(101)-oriented α-cristobalite SiO2 with 4.9 single surface silanol groups per square nanometer, etch step (*O)3SiF + H2O(g) + H2O(g) → (*O)2SiF(OH) + *OH + H2O(g) (H2O breaking the Si-O back bond, with a second H2O as the proton's relay), 1.63 nm² cell | HSE06-D3(BJ)//r2SCAN+rVV10 (remark: r2SCAN+rVV10 missed its lab check on barriers) | activation energy Ea with respect to the adsorbed reactant state 1.46 eV | transition-state energy relative to the separated reactants 0.34 eV | reverse activation energy relative to the adsorbed products 0.38 eV
Si(100)-(2×1), with one Cl on each dimer atom, etch step (*Ge)(*Si)SiCl2 + HCl(g) → (*Si)SiCl3 + *GeH (HCl breaking the Si-Ge back bond; once the site has reacted with 1 Cl2; Ge in place of one of the site's Si neighbours), 1.18 nm² cell | HSE06-D3(BJ)//r2SCAN+rVV10 (remark: r2SCAN+rVV10 missed its lab check on barriers; includes the strain of a crowded layer) | energy barrier from the adsorbed state 1.48 eV | transition-state energy relative to the separated reactants 1.34 eV | Eb,rev 2.20 eV | maximum energy climb along the reaction path, from any state to a later one 1.48 eV